Calculated properties

| compound | case | theory | remark | potential energy change ΔV at 35.1 fs along the trajectory [eV] | potential energy change ΔV at 46.7 fs along the trajectory [eV] | potential energy change ΔV at 112.8 fs along the trajectory [eV] | potential energy change ΔV at 195.2 fs along the trajectory [eV] | potential energy change ΔV at 273.1 fs along the trajectory [eV] | potential energy change ΔV at 308.8 fs along the trajectory [eV] |
|---|---|---|---|---|---|---|---|---|---|
| Si(111) surface with every top-layer atom capped by a single H | one impact of a neutral 25 eV Ar atom, polar angle 0°, aim 0.1 Å from highest Si, trajectory clearing H at 1.5 Å above the top by 0.10 Å and Si at the top by 0.10 Å, T$_{slab}$ = 0 K, depth origin at the host's highest atom, positive downward | r²SCAN molecular dynamics | one trajectory, not a mean | 9.96 | 9.31 | 15.47 | 13.71 | 11.43 | 11.22 |